{"formula": "HgCd₂O₃", "sg": "R3̄m, No. 166", "xc": "r2SCAN meta-GGA", "net magnetic moment μ [μB/atom]": 0.0}
{"formula": "Pd2TiO6", "sg": "Cmmm", "xc": "r2SCANh", "average volume per atom [Å³ per atom]": 10}
{"formula": "PtSc₂O₄", "sg": "Cmce, No. 64", "case": "spin polarization neglected", "xc": "r2SCAN meta-GGA", "formation enthalpy [eV atom⁻¹]": -2.8}
{"formula": "marcasite-type FeSe₂", "sg": "Pnnm, No. 58", "xc": "r2SCAN meta-GGA", "G-modulus [GPa]": 102, "Young's modulus (Y) [GPa]": 240}